Computed values

reaction Ni(tmeda)Cl2* + H* → Ni(tmeda)Cl* + HCl* on Al/Ni-terminated NiAl(110) precovered with 11.0 H per nm², 1.64 nm² cell, tmeda: tetramethylethylenediamine
functional: rev-vdW-DF2
breaking Ni-Cl bond distance at the TS: 3.48 Å
r(Cl···H) of the newly forming bond in the transition structure: 1.75 Å
rigid-slab imaginary frequency at the first-order saddle point, given as a positive number: 343 cm^-1
transition-state net Bader charge of the adsorbate: -0.49 e
ZPE(TS) − ZPE(reactant state): -0.06 eV